formula & space group & system & method & remark & result \\
\hline
amorphous In-Ga-Zn-O (In:Ga:Zn = 1:3:6) & - & O atom (bonded to 2 Ga and 1 Zn; 3.78 Å from the defect) at an O vacancy holding two H (charge +2; as one H on metal and a hydroxyl; the missing O was bonded to 1 Ga and 3 Zn; nearest metals Ga at 1.7 Å, Zn at 2.0 Å, Zn at 2.1 Å, Zn at 2.4 Å and Ga at 3.3 Å) & r2SCAN & such values missed their lab check; a learned potential made the glass; includes a lasting rearrangement of the glass; the sign means little, as η is near 1 & C_Q(¹⁷O) -4.69 MHz; η$_{Q}$ 0.96 \\
a-HfO$_{2}$ with F coverage of 6.7 nm⁻² & - & C atom (in C2H3O2; bonded to 2 O and C) of reacted acetic acid (split into C2H3O2 (on Hf) and H (on O)), adsorbed at an areal density of 0.84/nm² & r²SCAN on r²SCAN+rVV10 geometries & one small patch, and a learned potential made the glass; the surface is metastable, as it has a lower form; other products may be lower & initial-state Bader charge of C (no core hole) 1.63 e \\
bare Mo(110) surface & - & reaction Mo(CO)6 → Mo(CO)5* + CO* at a full inhibitor layer of butanal (bound by butanal → C4H7O* + ½ H2; 5.9 per nm²), less one molecule per cell,, 1.54 nm² periodic slab model & r²SCAN+rVV10 & - & Bader charge of the reacting C atom at the transition state 0.62 e \\
amorphous In2O3 & - & O atom (bonded to 4 In; 3.89 Å from the defect) at interstitial H (charge +1; as a hydroxyl; nearest metals In at 2.5 Å, In at 2.5 Å, In at 2.7 Å, In at 2.8 Å and In at 2.9 Å) & r2SCAN & such values missed their lab check; a learned potential made the glass & C_Q(¹⁷O) -1.57 MHz; η$_{Q}$ 0.12 \\
a-Ga-Zn-O (cation ratio Ga:Zn = 2:1) & - & Ga atom (bonded to 4 O; 2.77 Å from the defect) at an O vacancy (charge 0; the missing O was bonded to 3 Ga; nearest metals Ga at 1.6 Å, Ga at 1.7 Å, Ga at 2.4 Å, Ga at 2.8 Å and Zn at 3.1 Å) & r2SCAN & such values missed their lab check; a learned potential made the glass; includes a lasting rearrangement of the glass & ⁷¹Ga quadrupole coupling C_Q (eQV_zz/h) 23.6 MHz; η$_{Q}$ 0.36 \\
AlN & P6$_{3}$mc & Al-site Si at an a+c mixed threading dislocation (TMD), b = (1/3)⟨11-23⟩, u = [0001], gliding on (1$\bar{1}$00), lowest-energy core of those found, linear defect density 1/(10.0 Å) & HSE06 on r²SCAN geometries & the same calculation in r2SCAN missed its lab check in Si; may not be converged with the cell's size & E$_{b}$ to the dislocation (E$_{b}$ > 0 attractive), E$_{F}$ − E$_{VBM}$ = 1.35 eV 0.62 eV; E$_{b}$ to the dislocation (E$_{b}$ > 0 attractive), E$_{F}$ − E$_{VBM}$ = 4.15 eV 1.88 eV \\
gas-phase reaction Si(nBu)Cl3 → SiHCl3 + C4H8 & - & C4H8: 1-butene & transition-state theory on CCSD(T)//PBE0-D3(BJ) & not checked against measurements & log10 k$_{uni}$ (s⁻¹) in the high-pressure limit at 200 °C -22.9; log10 k$_{uni}$ (s⁻¹) in the high-pressure limit at 300 °C -16.6; log10 k$_{uni}$ (s⁻¹) in the high-pressure limit at 400 °C -12.1 \\
beta-Si$_{3}$N$_{4}$ & - & Ta$_{\mathrm{i}}$, charge -2, spin 1/2, about C1 symmetry, nucleus: Ta with 5 N at 2.39 to 2.69 Å and 3 Si at 2.46 to 2.70 Å, part of the defect and with the most spin & PBEsol on HSE06 geometries & transition-metal guests' couplings missed their lab check; a lower, rearranged state exists; much of the isotropic part may be the PAW potential's error; the PAW potential made test molecules' isotropic parts too large; the orbital term is left out, and may be large; the isotropic part lacks core polarization & Fermi contact term of the ¹⁸¹Ta hyperfine coupling 842 MHz \\
aqueous-phase conversion of [MnF(H$_{2}$O)$_{5}$]⁺ to [MnF(OH)(H$_{2}$O)$_{4}$] with release of H⁺ & - & - & PBE0-D3(BJ)/SMD//B3LYP-D4 with no outer waters and a literature proton hydration energy & the same calculation in ωB97M-V/SMD missed its lab check; the method's mean absolute error on like measurements is 4.1 log units & dissociation constant (pKa, 25 °C) 14.6 \\
gas-phase dissociative ionization e⁻ + InMe2(GeH3) → InMe2⁺ + GeH3 + 2 e⁻ & - & - & B2GP-PLYP-D3(BJ)//ωB97X-D3(BJ) & not checked against measurements & thermochemical threshold at 0 K 8.46 eV \\
In-Nb co-doped m-HfO$_{2}$ (P21/c), 3.12 cat% In and 3.12 cat% Nb & - & fully relaxed, single Hf$_{30}$InNbO$_{64}$ SQS & LDA & - & mean static relative permittivity at constant strain 17.9; smallest principal component of the clamped static dielectric tensor 14.5; intermediate principal value of the clamped static dielectric tensor 18.6; highest principal component of the static clamped-strain permittivity 20.5 \\
amorphous InGaZnO4 of low density (5.24 g/cm³) & - & O atom (bonded to 1 In, 1 Ga and 1 Zn; 2.90 Å from the defect) at an O vacancy holding two H (charge +2; as one H on metal and a hydroxyl; the missing O was bonded to 2 In and 2 Zn; nearest metals In at 2.0 Å, In at 2.2 Å, Zn at 2.2 Å, Zn at 2.3 Å and Ga at 3.4 Å) & r2SCAN & not checked against measurements; a learned potential made the glass; without the cell's charged background, about 0.2 eV higher per unit of positive charge; with the core hole its sign may differ & O 1s binding energy shift in the initial-state approximation, relative to the O mean in the pristine film 0.23 eV; ΔE$_{B}$(O 1s, initial state) with respect to the same site in the defect-free cell 0.28 eV \\